| compound | symmetry | case | theory | remark | result |
|---|---|---|---|---|---|
| Sc₂InS | #12 | - | OFR2 | - | density of states within about 0.4 eV of the Fermi level 0.485 states/eV per atom |
| LiScC | #216 | +1% [111] uniaxial strain | r2SCAN | - | computed band gap 1.2 eV |
| Ag₂Cu₂TiTe₄ | #121 | (001) in-plane biaxial strain of +1.5% | HSE06 | without LO-TO splitting | top optical phonon 274 cm⁻¹ |
| elpasolite K₂LiAlH₆ | - | +1.6% biaxial strain parallel to (001), zero out-of-plane strain | PET-OMat-S (machine-learned potential) | - | energy relative to the unstrained cell 1.264 meV/atom; mean in-plane stress, positive in tension 0.995 GPa |
| NaLiSeO₄ | #82 | - | SevenNet-0 (machine-learned potential) | - | energy of formation -1.4 eV per atom |
| Ag2AuIn | P4/mmm | - | SevenNet-0 (machine-learned potential) | - | highest zone-centre vibration of the computed cell 136.5 cm⁻¹ |
| PdAuSn₄ | #123 | - | r2SCAN | - | density of states within about 0.2 eV of the Fermi level 0.404 states/eV per atom; Drude plasma energy (mean over directions) 6.641 eV; Drude plasma energy (in the basal plane) 6.539 eV; Drude plasma energy (along c) 6.839 eV; resistivity times mean free path, ρλ (mean over directions) 11.65 10⁻¹⁶ Ω m²; resistivity times mean free path, ρλ (in the basal plane) 11.83 10⁻¹⁶ Ω m² |
| SbInSe₂ | #166 | - | PBEsol | - | elastic constant C44 40.98 GPa; Poisson's ratio (Hill average) 0.291; longitudinal speed of sound in a polycrystal 3.482 km/s; transverse speed of sound in a polycrystal 1.890 km/s; elastic Debye temperature 211.6 K |